Computed values

Calculations on K3Ag3SbAs in R3m, no. 160 with rev-vdW-DF2 (remark: doubtful: it includes the strain energy of another functional's geometry) yield a formation energy referenced to the R-3m phases of K3Ag3Sb2 and K3Ag3As2 of 4.081 meV per atom.